{"compound": "HAuO2", "space_group": "Pnnm, no. 58", "system": "under an applied pressure of 10 GPa", "method": "revPBE+D3(BJ)", "remark": "doubtful: it includes the strain energy of another functional's geometry", "enthalpy with the Pmn21 phase taken as zero [meV per atom]": 1.680}